First-principles data

## C38H16Cl8O4S4 [P-1]
r²SCAN+rVV10 results
2p-projected electron count per C site in the occupied bands: 2.6
occupied C 2p band center relative to the valence band maximum: -5.99 eV
1s-projected electron count per H site in the occupied bands: 0.7
occupied H 1s band center relative to the valence band maximum: -6.94 eV
2p-projected electron count per O site in the occupied bands: 4.6
occupied O 2p band center relative to the valence band maximum: -4.47 eV

## CaY2Pd4Ga2 [#12]
r2SCAN results
reflectance at a wavelength of 450 nm: 44 %
reflectance at a wavelength of 550 nm: 53 %
reflectance at a wavelength of 633 nm: 62 %
reflectance at a wavelength of 650 nm: 63 %

## Cs3Cr2H9 [P63/mmc]
r2SCAN results
m_e* (∥ ab): 6.5 m_0
electron effective mass along c: 4.8 m_0

## K2AgCeBr6 [#14]
r²SCAN+U results
cell volume per atom: 33.6 A^3/atom

## RaPb(BO3)2 [#148]
r2SCAN results
2p-projected electron count per O site in the occupied bands: 5.0
occupied O 2p band center relative to the valence band maximum: -2.43 eV

## PdRhTe4 [#10]
r²SCAN+rVV10 results
cell volume per atom: 24.3 A^3/atom

## HfCrCo4 [F-43m]
r2SCAN results
formation energy: -0.13 eV/atom

## RuPt2 [#139]
r2SCAN results
lightness (L*): 89
CIELAB a* (+ red, − green): 1
color parameter b*: 2
chroma in the CIE L*a*b* colour space: 2

## Rb2NpCl6 [#225]
r²SCAN+U results
total magnetic moment per atom: 0.33 μB/atom

## Hf3Ni4Sb2As2 [#121]
HSE06 results
calculated E_g: 0.64 eV

## Sr2Ag5Al5 [#38]
r2SCAN results
width of the photon-energy range with hyperbolic dispersion: 0.00 eV
average interband ε₂ between 800 and 2500 nm: 37

## Ba2In3Ge [#25]
r2SCAN results
Bader partial charge averaged over Ba sites: 1.26 e
Bader partial charge averaged over In sites: -0.51 e
Bader partial charge averaged over Ge sites: -1.00 e

## FeRuRh2Ir4 [#123]
r2SCAN results
rigidity modulus: 178 GPa
E: 449 GPa
Poisson ratio: 0.26
crystal density: 17.1 g/cm^3
inverse volume compressibility: 311 GPa
A^U: 0.38

## Ca6(Te2O6)(TeO3)2Br4 [#12]
r2SCAN results
nearest-neighbour bond length d(Te–O): 1.84 Å
nearest-neighbour bond length d(Ca–O): 2.23 Å
nearest-neighbour bond length d(Ca–Br): 3.13 Å

## Ca4PtCu3 [#25]
r2SCAN results
ε_2^inter(0.5 eV): 41
ε_2^inter(0.75 eV): 31
ε_2^inter(1 eV): 23
ε_2^inter(1.25 eV): 18
ε_2^inter(1.5 eV): 16
ε_2^inter(2 eV): 13

## Zr13Bi3 [#38]
r2SCAN results
nearest-neighbour bond length d(Zr–Bi): 3.05 Å
nearest-neighbour Zr–Zr distance: 3.08 Å